Calculated properties

- amorphous gallium zinc oxide with an atomic Ga:Zn ratio of 1:1, O atom (of a hydroxyl; neighbours Ga at 1.88 Å (which has 4 O), Zn at 1.94 Å (4 O); H at 0.981 Å; 0.98 Å from the defect) at interstitial H (charge +1; as a hydroxyl; nearest metals Zn at 2.3 Å, Zn at 2.3 Å, Ga at 2.4 Å, Zn at 2.5 Å and Ga at 3.0 Å): LAK on r2SCAN geometries (remark: such values missed their lab check; a learned potential made the glass) quadrupole coupling C_Q of ¹⁷O 6.22 MHz, field-gradient asymmetry η 0.86
- Si(110) surface with its remaining dangling bonds terminated by H, reaction SiH3CH3(g) → SiH2CH3* + H* (dissociative adsorption) at two top atoms that face each other across a trough (bare Si and bare Si), surface cell area 1.25 nm²: HSE06-D3(BJ)//r2SCAN+rVV10 (remark: r2SCAN+rVV10 missed its lab check on barriers) activation barrier (from the adsorbed state) 0.06 eV, transition-state energy (relative to the separated reactants) -0.34 eV, reverse barrier 2.23 eV, overall barrier (largest rise from any state to a later one) 0.06 eV
- TiBr<sub>4</sub> on I-covered, Si-terminated TiSi<sub>2</sub>(111) (C54 phase, I coverage 5.9 nm⁻²), 1.36 nm² surface supercell: RPBE//rev-vdW-DF2 (remark: the same calculation in rev-vdW-DF2 missed its lab check on clean surfaces; an adsorbed state may be short-lived; the layer has a lower arrangement that the search missed; it binds differently on the clean surface) change in adsorption energy from the clean surface (positive if weaker) -0.02 eV
- In4AsP3 (P-43m), interstitial Li, an ordered alloy, in the growth that favours it most, with chemical potentials relative to the elements of -0.93 eV for Li: r2SCAN+rVV10 with HSE06 band edges (remark: a lower state may be missing; not checked against measurements) formation energy with Fermi level at valence band top (charge +1) -0.64 eV, formation energy with Fermi level in mid gap -0.07 eV
- amorphous Hf<sub>2</sub>Si<sub>2</sub>O<sub>5</sub>N<sub>2</sub> network, reaction Hf-O + NH3 → Hf-NH2 + H-O of one molecule with one Hf-O bond, attack on Hf bonded to 6 O, cleaving one 1.96 Å bond to O that bridges 2 Hf at 147°, site chosen for low product energy: PBE0-D3(BJ) on r2SCAN+rVV10 geometries (remark: not checked against measurements; a learned potential made the glass; other bonds change too; the search is unsure in glasses with a metal) energy of the molecule beside the bond before it reacts (relative to the free gas and the empty glass) -1.45 eV
- 4H-SiC (P6<sub>3</sub>mc), complex of Mg on the Si site and an interstitial O atom (Mg<sub>Si</sub>–O<sub>i</sub>), energetically preferred configuration in each charge state: DD-r2SCAN (remark: not checked against measurements) transition level above valence band (-1/-2) 2.58 eV, pressure coefficient of the transition level's height above the valence band (-1/-2) 5 meV/GPa, pressure coefficient of the transition level's depth below the conduction band (-1/-2) -2 meV/GPa
- gas-phase formation of WCl<sub>2</sub>I<sub>4</sub> and HCl from WCl<sub>3</sub>I<sub>3</sub> and HI by protonolysis: ωB97X-D3(BJ) reaction entropy at 298 K and 1 bar 0.7 J/(mol K), zero-point contribution to the reaction enthalpy 2.1 kJ/mol
- transition state of the gas-phase oxidative addition Mo(EtCp)2 + NH3 → MoH(EtCp)2(NH2), along the triplet reaction coordinate: ωB97X-D3(BJ) magnitude of the imaginary frequency 1309 cm-1, total Hirshfeld charge on the first reactant's atoms 0.07 e, net spin population on the first reactant's atoms 1.76
- gas-phase dissociative ionization e⁻ + PMe2(OiPr) → PMe(OiPr)⁺ + CH3 + 2 e⁻: PBE0-D3(BJ)//ωB97X-D3(BJ) (remark: not checked against measurements) thermochemical threshold energy at 0 K 9.91 eV
- Ge(100)-(2×1):H with one H on each dimer atom, etch step I(g) → I (on its neighbour Ge), with the surface's Ge-Ge (the named bond) parted, and Ge-H formed (the first reaction of I• near the Ge-Ge dimer bond of (*Ge)2(*GeH)GeI), surface unit cell of 1.28 nm²: r2SCAN+rVV10 (remark: this method missed its lab check on barriers; a barrierless path may exist; another bond may react more easily; its electronic state is in doubt; semilocal DFT tends to lower or remove radicals' barriers) reverse barrier 0.43 eV
- zinc blende InP (F-43m), In self-interstitial (In<sub>i</sub>), μ<sub>tot</sub>(q = +3) = 0 μB, μ<sub>tot</sub>(q = +2) = 1 μB: HSE06 (remark: such values missed their lab check) emission width at 0 K (electron capture at charge +3) 0.16 eV, emission width at 0 K (hole capture at charge +2) 0.18 eV
- N(CH3)2 adsorbed on Al/Rh-terminated RhAl(110) precovered with 15.8 Al per nm², 1.01 nm² cell: rev-vdW-DF2 (remark: this method missed its lab check on clean surfaces; the surface itself rearranges) formation energy (against CH4(g), NH3(g) and H2(g)) 0.78 eV, change in adsorption energy from the clean surface (positive if weaker) -0.57 eV
- the second transition state in the aqueous cleavage of the Ge-O bond of Ge(OH)3-OGe(OH)3 (a cluster model of GeO2) by HF2⁻, no further explicit waters, etchant at 1 mol/L, associative path; at this point: Ge-O breaks and H transfer: ωB97M-V/SMD//B3LYP-D4 (remark: the vibrations don't confirm a saddle) Ge-O Wiberg bond order (bond to the leaving group) 0.14, intrinsic atomic orbital charge on the central Ge 1.79 e, intrinsic atomic orbital charge on the leaving O -0.87 e
- diffusion of the O self-interstitial along the (120) twin boundary in monoclinic HfO2, with charge -2: GGA-PBEsol (remark: the same calculation in r2SCAN missed its lab check; no finite-size charge correction; may depend on the cell's width) migration barrier (in the plane, perpendicular to [001]) 1.43 eV, migration barrier in the easiest direction minus the bulk's 0.11 eV
- interstitial H near the interface of orthorhombic HfO2(100) on amorphous SiO2, 6.4 Å into the amorphous SiO2 from interface 1, bonded to 1 O at charge +1, bonded to 1 Si at charge -1: HSE06 (remark: one site in one model; the H stays a proton, with its electrons on the stack's own atoms; this method missed its lab check) isotropic Si-29 hyperfine coupling of the atom with the most spin (charge state 0) -1238.8 MHz
- bixbyite In<sub>2</sub>O<sub>3</sub>, complex of Ga on the In site and an In vacancy (Ga<sub>In</sub>–V<sub>In</sub>), 6-fold O-coordinated In site (mean distance 2.19 Å) and 6-fold O-coordinated In site (mean distance 2.19 Å), total magnetic moment 1 μB for q = 0 and 0 μB for q = -1: DD-r2SCAN (remark: such values missed their lab check) vertical photoionization energy (electron release from charge -1) 2.33 eV
- amorphous gallium zinc oxide with an atomic Ga:Zn ratio of 1:2, O atom (bonded to 2 Ga and 2 Zn at 1.86 to 2.24 Å), no defects, quench #4: r²SCAN (remark: such values missed their lab check; a learned potential made the glass) quadrupole coupling C_Q of ¹⁷O -3.59 MHz, field-gradient asymmetry η 0.22
- amorphous indium zinc oxide with an atomic In:Zn ratio of 1:3, O atom (bonded to 2 In and 2 Zn at 1.98 to 2.23 Å), no defects, quench #7: r²SCAN (remark: such values missed their lab check; a learned potential made the glass) quadrupole coupling C_Q of ¹⁷O 2.03 MHz, field-gradient asymmetry η 0.48
- SiO2 on Si0.75Ge0.25(001) strained to Si, Si dangling bond (backed by two Si and one Ge, a model of the Pb1 centre) near the interface, 1.0 Å into the Si0.75Ge0.25 from interface 1, total charge 0, reaction: Si-H + NH3 → Si-NH2 + H2: HISS (remark: one path at one site in one model; the bonds that change differ from those named; an end point may not be fully relaxed; the path dips below its start; not checked against measurements) forward barrier 2.00 eV, reaction energy (final less initial state) 0.17 eV
- gaseous PdH(hfac), name: (hexafluoroacetylacetonato)hydridopalladium: ωB97M-V//ωB97X-D3(BJ) Pd 4d share of the extra electron's orbital in the relaxed anion 43 %, H 1s share of the extra electron's orbital in the relaxed anion 25 %, Pd 5s share of the extra electron's orbital in the relaxed anion 16 %, O 2p share of the extra electron's orbital in the relaxed anion 5 %, share of the extra electron's orbital in the relaxed anion that lies outside the free atoms' occupied shells 10 %, root-mean-square radius of the extra electron's orbital in the relaxed anion 1.7 Å
- beta-Ga<sub>2</sub>O<sub>3</sub> (C2/m), complex of Mg on the Ga site and a Ga vacancy (Mg<sub>Ga</sub>–V<sub>Ga</sub>), Ga sites: CN = 4 to O, d<sub>avg</sub> = 1.84 Å, and CN = 6 to O, d<sub>avg</sub> = 2.00 Å, M = 2 μB (q = -2), 1 μB (q = -3), metastable at q = -2: DD-r2SCAN (remark: the pair isn't bound at some charges; an unsure charge correction; the host also self-traps holes; its two charges lie on unlike sites; such values missed their lab check) emission width at 0 K (hole capture at charge -3) 0.51 eV
- third transition state in the aqueous oxidation of the Ge-Si bond of GeH(SiH3)(OH)-SiH3 (a cluster model of SiGe) by H2O2 with HCl, 3 further explicit waters, etchant at 1 mol/L, its parts already together, multistep oxidation; at this point: Ge-O forms, O-O breaks and H transfer: B3LYP-D4/C-PCM Ge-Si distance (bond to the leaving group) 3.042 Å, magnitude of the imaginary frequency 58 cm-1, Ge-O distance (forming bond) 2.796 Å, angle between the forming bond and the bond to the leaving group 34 degrees
- amorphous indium zinc oxide with an atomic In:Zn ratio of 1:1, O atom (bonded to 1 In and 2 Zn; 3.85 Å from the defect) at an O vacancy holding one H (charge +1; as H on metal; the missing O was bonded to 1 In and 2 Zn; nearest metals Zn at 1.7 Å, Zn at 1.9 Å, In at 2.2 Å, Zn at 3.3 Å and Zn at 3.5 Å): LAK on r2SCAN geometries (remark: such values missed their lab check; a learned potential made the glass) quadrupole coupling C_Q of ¹⁷O 4.86 MHz
- θ-Al<sub>2</sub>O<sub>3</sub> (C2/m), complex of F on the O site and F on the O site (F<sub>O</sub>–F<sub>O</sub>), charge -1, spin 1/2, on the O site with 3 Al at a mean 1.83 Å and the O site with 3 Al at a mean 1.79 Å, about C1 symmetry, nucleus: F with 2 Al at 1.81 to 1.82 Å, part of the defect, 3.0 Å from the atom with the most spin: r2SCAN on HSE06 geometries (remark: in a test radical the isotropic part was over 25% off the all-electron value) isotropic ¹⁹F hyperfine coupling a 34.6 MHz, axial ¹⁹F hyperfine coupling b (A∥ = a + 2b) 6.97 MHz